Computed values

We ran HISS on Cl on O's site in amorphous InGaZnO4 of low density (5.24 g/cm³) (at an O site originally bonded to Ga at 1.82 Å, Ga at 1.89 Å, Zn at 2.03 Å) (remark: a learned potential made the glass; not checked against measurements; one site in one model) and found that its E_CBM - E(−/+) is -0.10 eV.